1. orthorhombic CaYCuTeSe2 (#63), Mg_Cu center: r2SCAN+rVV10 with HSE06 band edges transition level ε(0/1+) measured from the VBM 1.42 eV, transition level ε(0/1+) measured down from the CBM 0.05 eV
2. cubic ordered Cd0.25Zn0.75Te (#215), V_Te center: HSE06 transition level ε(0/2+) measured from the VBM 0.91 eV, transition level ε(0/2+) measured down from the CBM 1.13 eV, transition level ε(2-/0) measured from the VBM 1.70 eV, transition level ε(2-/0) measured down from the CBM 0.34 eV
3. monoclinic Sr2Ge3O8 (#12), Li_Sr center: DD-RSH-CAM transition level ε(1-/0) measured from the VBM 2.30 eV, transition level ε(1-/0) measured down from the CBM 4.17 eV
4. monoclinic Ba2Hf3O8 (#12), H_i center: r2SCAN with HSE06 band edges transition level ε(1-/1+) measured from the VBM 3.78 eV, transition level ε(1-/1+) measured down from the CBM 1.92 eV
5. cubic BiRhS (#198), H_i center: r2SCAN with HSE06 band edges transition level ε(0/1+) measured from the VBM 0.93 eV, transition level ε(0/1+) measured down from the CBM 0.01 eV
6. tetragonal ordered Hg0.25Cd0.75Te (#121), In_Cd center, site 2b, x/a = 0, y/b = 0, z/c = 0.5: DD-RSH-CAM transition level ε(0/1+) measured from the VBM 1.47 eV, transition level ε(0/1+) measured down from the CBM 0.00 eV
7. rhombohedral SbI3 (R-3), Zr on Sb's site: HSE06 (remark: further charges may be stable) transition level ε(1-/1+) measured from the VBM 1.82 eV, transition level ε(1-/1+) measured down from the CBM 0.80 eV, transition level ε(2-/1-) measured from the VBM 2.06 eV, transition level ε(2-/1-) measured down from the CBM 0.55 eV, transition level ε(3-/2-) measured from the VBM 2.36 eV, transition level ε(3-/2-) measured down from the CBM 0.25 eV
8. Ag3Cu3P2S8 (P1), N on S's site, site 1a at 0.4 0.5 0.78: r2SCAN with HSE06 band edges transition level ε(1-/0) measured from the VBM 0.13 eV, transition level ε(1-/0) measured down from the CBM 2.20 eV
9. hexagonal perovskite Ba5Ta4O15, Cl_O center, Wyckoff site 6i, x = 0.16, y = 0.84, z = 0.39: DD-RSH-CAM (remark: further charges may be stable) transition level ε(0/1+) measured from the VBM 5.09 eV, transition level ε(0/1+) measured down from the CBM 0.54 eV
10. orthorhombic Mg2ZnSe2S (#36), V_S center: HSE06 transition level ε(0/2+) measured from the VBM 1.78 eV, transition level ε(0/2+) measured down from the CBM 1.75 eV, transition level ε(1-/0) measured from the VBM 3.45 eV, transition level ε(1-/0) measured down from the CBM 0.09 eV
11. chalcopyrite BeSiN2 (#122), V_N center: HSE06 (remark: further charges may be stable) transition level ε(1+/3+) measured from the VBM 0.80 eV, transition level ε(1+/3+) measured down from the CBM 4.07 eV, transition level ε(0/1+) measured from the VBM 4.57 eV, transition level ε(0/1+) measured down from the CBM 0.30 eV
12. rhombohedral ordered PbZr0.5Ti0.5O3 (#160), Mo_Ti center: DD-RSH-CAM transition level ε(2-/1-) measured from the VBM 2.79 eV, transition level ε(2-/1-) measured down from the CBM 1.57 eV